Calculated properties

Within transition-state theory on rev-vdW-DF2//r²SCAN+rVV10, the etch step (*Ge)2GeF2 + H2O(g) → (*Ge)GeF2(OH) + *GeH (H2O breaking the Ge-Ge back bond; once the site has reacted with 1 F2) on Ge(100)-2×1 with the dangling bond of every dimer atom saturated by one F (1.28 nm² cell) (remark: r2SCAN+rVV10 missed its lab check on barriers) is found to have a log10 of the rate of crossing the barrier in s⁻¹ (from the gas at 1 Torr, per free site, 25 °C) of -9.8, a log10 of the rate of crossing the barrier in s⁻¹ (from the gas at 1 Torr, per free site, 250 °C) of -4.8, a log10 of the rate of crossing the barrier in s⁻¹ (from the gas at 1 Torr, per free site, 600 °C) of -2.0, a log10 of the rate constant of crossing the barrier in s⁻¹ (from the adsorbed state, 25 °C) of -9.4, a log10 of the rate constant of crossing the barrier in s⁻¹ (from the adsorbed state, 250 °C) of 0.0 and a log10 of the rate constant of crossing the barrier in s⁻¹ (from the adsorbed state, 600 °C) of 4.9.
The reaction O-V(NMe2)3* + H2O → O-V(NMe2)2(OH)* + HNMe2 (co-reactant's ligand exchange; following O-H* + V(NMe2)4 → O-V(NMe2)3* + HNMe2; the grafted V is bonded to one O of the surface) on α-cristobalite SiO2(101) with 4.9 single silanols per nm² (1.63 nm² cell) was studied in transition-state theory on ωB97M-V//r²SCAN+rVV10 with a CCSD(T) cluster correction (remark: r2SCAN+rVV10 missed its lab check on barriers; the products lie above the transition state; the reference surface isn't in its lowest form; the reference surface relaxed to a lower form), where its log10 of the rate of crossing the barrier in s⁻¹ (from the gas at 1 Torr, per free site, 100 °C) equals 3.3, its log10 of the rate of crossing the barrier in s⁻¹ (from the gas at 1 Torr, per free site, 200 °C) equals 2.8, its log10 of the rate of crossing the barrier in s⁻¹ (from the gas at 1 Torr, per free site, 300 °C) equals 2.5, its log10 of the rate of crossing the barrier in s⁻¹ (from the gas at 1 Torr, per free site, 400 °C) equals 2.3, its log10 of the rate constant of crossing the barrier in s⁻¹ (from the adsorbed state, 100 °C) equals 8.2 and its log10 of the rate constant of crossing the barrier in s⁻¹ (from the adsorbed state, 200 °C) equals 9.0.
Within transition-state theory on HSE06-D3(BJ)//r²SCAN+rVV10, the reaction SiCl4(g) → SiCl3* + Cl* (dissociative adsorption) at neighbouring atoms of two dimers in one row (bare Si and bare Si) on H/Si(001)-(2×1), H-covered everywhere but the reaction site (2.36 nm² cell) (remark: r2SCAN+rVV10 missed its lab check on barriers) is found to have a log10 of the rate of crossing the barrier in s⁻¹ (from the gas at 1 Torr, per free site, 400 °C) of 2.0, a log10 of the rate of crossing the barrier in s⁻¹ (from the gas at 1 Torr, per free site, 600 °C) of 2.1, a log10 of the rate of crossing the barrier in s⁻¹ (from the gas at 1 Torr, per free site, 800 °C) of 2.2, a log10 of the rate of crossing the barrier in s⁻¹ (from the gas at 1 Torr, per free site, 1000 °C) of 2.3, a log10 of the rate constant of crossing the barrier in s⁻¹ (from the adsorbed state, 400 °C) of 8.9 and a log10 of the rate constant of crossing the barrier in s⁻¹ (from the adsorbed state, 600 °C) of 9.7.